Q: What does r²SCAN+D3(BJ)-ATM give for LaHfNbO<sub>6</sub> [P-31c] (-0.5% (0001) biaxial strain)?
A: The static dielectric constant is 27.6.